Compound & Symmetry & Case & Functional & Remark & Result \\
\hline
tetragonal Sc$_{2}$FeC$_{2}$ & I4/mmm & double counting: fixed, bands: r2scan, kelvin: 600 & r²SCAN+DMFT at 600 K with a fixed double counting, paramagnetic, with an assumed rate for phonons & with mostly assumed scattering & ρ$_{DMFT}$(600 K) 97 uOhm cm; thermopower S (DMFT, PM phase, 600 K) 4 μV/K \\
Mn3Al4Ge2 & Fdd2 & double counting: fixed, bands: r2scan, kelvin: 600 & r²SCAN+DMFT at 600 K with a fixed double counting, paramagnetic, with an assumed rate for phonons & - & ρ$_{DMFT}$(600 K) 493 uOhm cm \\
rhombohedral Mn$_{3}$Fe$_{3}$Si$_{2}$ & R3m & - & r²SCAN+DMFT at 600 K with a fixed double counting, paramagnetic, with an assumed rate for phonons & - & ρ$_{DMFT}$(600 K) 158 uOhm cm; thermopower S (DMFT, PM phase, 600 K) -9 μV/K \\
tetragonal MnFe$_{2}$GeN & I4/mcm & - & r²SCAN+DMFT at 600 K with a fixed double counting, paramagnetic, with an assumed rate for phonons & - & ρ$_{DMFT}$(600 K) 195 uOhm cm; thermopower S (DMFT, PM phase, 600 K) 16 μV/K \\
rhombohedral CaLa$_{3}$Rh$_{4}$O$_{14}$ & R$\bar{3}$m & double counting: following, bands: r2scan, kelvin: 600 & r²SCAN+DMFT at 600 K, paramagnetic, with an assumed rate for phonons & - & ρ$_{DMFT}$(600 K) 382 uOhm cm \\
trigonal KBa$_{2}$CrNbReO$_{9}$ & P3m1 & double counting: following, bands: r2scan, kelvin: 600 & r²SCAN+DMFT at 600 K, paramagnetic, with an assumed rate for phonons & - & ρ$_{DMFT}$(600 K) 349 uOhm cm \\
KMn3 & P63/mmc & double counting: fixed, bands: r2scan, kelvin: 600 & r²SCAN+DMFT at 600 K with a fixed double counting, paramagnetic, with an assumed rate for phonons & - & ρ$_{DMFT}$(600 K) 289 uOhm cm \\
tetragonal V$_{2}$Mn$_{5}$Co$_{2}$Ga$_{3}$ & I4mm & double counting: fixed, bands: r2scan, kelvin: 600 & r²SCAN+DMFT at 600 K with a fixed double counting, paramagnetic, with an assumed rate for phonons & - & ρ$_{DMFT}$(600 K) 199 uOhm cm; S (DMFT, 600 K) 9 μV/K \\